Computed values

Formula  Space group  Case  Theory  Remark  Result
hydrogen-passivated (2×1) reconstruction of the silicon (001) surface, outside the reaction site  -  reaction SbH3(g) → SbH2* + H* (dissociative adsorption) at the two atoms of one dimer (bare Ge and bare Ge), 2.36 nm² cell  HSE06-D3(BJ)//r²SCAN+rVV10 with a ωB97M-V cluster correction  not checked against measurements  reactant adsorption energy (negative if bound) -0.89 eV; reaction energy with the separated reactants as the zero of energy, to the product -2.33 eV
the reactant complex of the gas-phase reaction Zr(N(CH3)2)4 + SiH3NHSiH3 → Zr(N(SiH3)2)(N(CH3)2)3 + HN(CH3)2  -  singlet; second reactant: a molecular model of an imide bridge; surface modeled: silicon nitride  ωB97X-D3(BJ)  -  r(H–N) for the bond made in the reaction 2.95 Å; H-N MBO (bond formed on reaction) 0.00
isolated neutral Na–W atom pair  -  lowest electronic state found, positive if the W end is positive  scalar-relativistic r²SCAN  -  μ(R = 2 Å) -3.12 D; μ(R = 2.2 Å) -3.25 D; μ(R = 2.4 Å) -3.49 D; μ(R = 2.6 Å) -3.72 D
SiMe3(NHSiMe3) adsorbed on bare monoclinic WO3(001)  -  coverage 0.92 per nm², intact  HSE06-D3//r²SCAN+rVV10  not checked against measurements; the gap nearly closes, so it's sensitive to the cell and method; at best metastable, as a reacted form is lower in r2SCAN+rVV10  E<sub>slab</sub>+ads − E<sub>slab</sub> − E<sub>ads</sub>,free -1.19 eV
lone potassium adatom on suspended monolayer graphene with a single C vacancy whose 3 bordering atoms are all nitrogen substitutionals  -  -  rev-vdW-DF2 on r²SCAN+rVV10 geometries  the same calculation in r2SCAN+rVV10 missed its lab check  binding energy at the most stable site, relative to the free atom (positive = bound) 3.25 eV; E<sub>TS</sub> (through-sheet penetration, free atom = 0) 4.88 eV; energy of the lowest-energy site referenced to the adatom on the pristine sheet -2.00 eV; ΔE<sub>TS</sub> for passing through the sheet (ref. adatom on pristine sheet) 6.13 eV
organosilicate glass (SiCOH) with CH2 as a quarter of its bridges (modelled as Si32C16O48H32)  -  reaction Si-C + HCl → Si-Cl + H-C of one molecule with one Si-C bond, at one 1.9 Å bond picked for a low product, with the attacked Si bonded to 1 O and 3 C, and the leaving C to 2 H and 2 Si at angles of 108°, 109° and 117° to the bond  r²SCAN on r²SCAN+rVV10 geometries  barely checked against measurements; the glass is a bond-switching model; probably about 0.2 eV too low, to judge by coupled cluster on molecules  E(TS) − E(free molecule) − E(empty glass) 2.32 eV; transition-state energy above the molecule's lowest state beside the bond 2.29 eV
a Si dangling bond (backed by two Si and one O) near the interface of SiO2 on Si0.75Ge0.25(001) strained to Si  -  0.7 Å into the Si0.75Ge0.25 from interface 2, total charge 0, reaction: Si-H + HF → Si-F + H2  r²SCAN+rVV10  one path at one site in one model; an end point may not be fully relaxed; the products have a lower arrangement; not checked against measurements  activation energy for the reverse reaction, E<sub>a</sub>,r 1.47 eV; reaction energy -0.24 eV
LN  R3c  LiNbO3-type structure, in biaxial tension in (0001), equal strains in the plane, free along its normal  r2SCAN  past the first instability in r2SCAN  d(Li–O) of the most stretched bond at biaxial strain ε = 6% 2.296 Å; d(Li–O) of the most stretched bond at biaxial strain ε = 8% 2.438 Å; d(Li–O) of the most stretched bond at biaxial strain ε = 8.5% 2.476 Å; d(Li–O) of the most stretched bond at biaxial strain ε = 9% 2.529 Å; d(Li–O) of the most stretched bond at biaxial strain ε = 10% 2.625 Å; d(Li–O) of the most stretched bond at biaxial strain ε = 12% 2.926 Å